the Mg-Pd-Pt-Cu compound MgPdPtCu in F-43m, #216 was studied in DFT (r2SCAN), where its mean Bader basin volume (Mg) equals 5.0 Å³, its mean Bader basin volume (Pd) equals 18.3 Å³, its mean Bader basin volume (Pt) equals 22.2 Å³ and its mean Bader basin volume (Cu) equals 11.5 Å³.